r2SCAN meta-GGA run on Bi3MoLu5 (space group P63/mcm, hexagonal) finished: density = 11.63 g/cm³, energy above competing phases = 303 meV/atom, cohesive energy = 4.12 eV/atom, states at Fermi level = 0.88 per eV per atom
r2SCAN meta-GGA run on RhHgF6 (space group R-3, rhombohedral) finished: density = 6.19 g/cm³, energy above competing phases = -44 meV/atom, cohesive energy = 3.07 eV/atom
r2SCAN+rVV10 run on monoclinic niobium ditelluride (space group C2/m, monoclinic), nonmagnetic calculation finished: density = 7.23 g/cm³, cohesive energy = 4.47 eV/atom, states at Fermi level = 0.36 per eV per atom [experiment: NbTe2 (C2/m): density = 7.6 g/cm³]
r2SCAN meta-GGA run on LiVO3 (space group C2/c), no spin finished: density = 3.49 g/cm³, cohesive energy = 5.43 eV/atom [experiment: LiVO3 (C2/c): density = 3.005 g/cm³ (single crystal, Archimedes)]
r2SCAN meta-GGA run on Sr2Pb (space group Pnma) finished: density = 5.41 g/cm³, energy above competing phases = -89 meV/atom, cohesive energy = 2.85 eV/atom
r2SCAN meta-GGA run on RhScB2 (space group Pnma, orthorhombic) finished: density = 6.24 g/cm³, energy above competing phases = 1 meV/atom, cohesive energy = 6.30 eV/atom, states at Fermi level = 0.10 per eV per atom
r2SCAN meta-GGA run on FeCuLiF6 (space group C2, monoclinic) finished: density = 3.92 g/cm³, energy above competing phases = 52 meV/atom, cohesive energy = 4.14 eV/atom
r2SCAN+rVV10 run on Ta3Sb2O10F (space group R3) finished: density = 6.70 g/cm³, cohesive energy = 6.28 eV/atom
r2SCAN meta-GGA run on uranium(IV) oxide (space group Immm, orthorhombic) finished: density = 10.98 g/cm³, cohesive energy = 7.39 eV/atom [experiment: UO2 (Fm-3m): cohesive energy = 7.16 eV per atom (atomization enthalpy at 298 K, from measured heats, thermochemical cycle); UO2 (fcc, Fm-3m): density = 10.96 g/cm³ (crystal density)]
GGA-PBE run on VPbCs2Cl6 (space group Fm-3m, cubic) finished: density = 3.92 g/cm³, energy above competing phases = 48 meV/atom, cohesive energy = 3.39 eV/atom
r2SCAN+rVV10 run on AlNiKF6 (space group Imma, orthorhombic) finished: density = 3.32 g/cm³, energy above competing phases = 20 meV/atom, cohesive energy = 4.86 eV/atom
r2SCAN meta-GGA run on PdGdKO3 (space group C2/m, monoclinic) finished: density = 6.44 g/cm³, energy above competing phases = 1 meV/atom, cohesive energy = 5.08 eV/atom
r2SCAN+rVV10 run on YBiSe3 (space group Pnma) finished: density = 6.76 g/cm³, energy above competing phases = 16 meV/atom, cohesive energy = 4.30 eV/atom
r2SCAN+D4 run on C2N2S2 (space group C2) finished: density = 1.66 g/cm³
r2SCAN+rVV10 run on AgCs2I (space group Fm-3m, cubic) finished: density = 4.66 g/cm³, energy above competing phases = 95 meV/atom, cohesive energy = 2.35 eV/atom
r2SCAN meta-GGA run on BeCaSiO4 (space group Cc, monoclinic) finished: density = 3.01 g/cm³, energy above competing phases = 27 meV/atom, cohesive energy = 6.30 eV/atom